DFT results

Compound  Space group  System  Theory  Remark  E_surf [J/m2]
Sc3Pd2Al3Si  P-62m  (10-10) surface, 6.1 Å film  r²SCAN  -  1.63
Zn6Se5Te(10-10) surface  P31m  thickness t = 6.0 Å  HSE06  -  0.33
Ta3Mo8  C2/m  (100) surface, 11.3 Å film  SG4  doubtful: it includes the strain energy of another functional's geometry  3.83
IrPt(100) surface  P4/nmm  thickness t = 9.6 Å  r2SCAN+SOC  -  2.56